{"formula": "zinc monoxide (ZnO)", "case": "defect pair of N at the O position and F at the O position, charge +1, Cs symmetry", "xc": "RPBE at r²SCAN's lattice", "⟨d(N–Zn)⟩ over 2 Zn neighbors of the defect N [angstrom]": 1.901, "⟨d(F–Zn)⟩ over 3 Zn neighbors of the defect F [angstrom]": 2.143}